Simulation summary

Task: estimate the HSE06 on r2SCAN geometries result for an O atom (bonded to 1 In and 2 Ga; 3.31 Å from the defect) at an O vacancy (charge 0; the missing O was bonded to 2 In and 1 Ga; nearest metals In at 1.5 Å, Ga at 1.9 Å, Zn at 3.0 Å, In at 3.1 Å and Ga at 3.4 Å) in low-density amorphous InGaZnO₄ (4.75 g/cm³) (remark: such values missed their lab check; a learned potential made the glass; includes a lasting rearrangement of the glass).
Answer: quadrupole coupling C_Q of ¹⁷O 5.41 MHz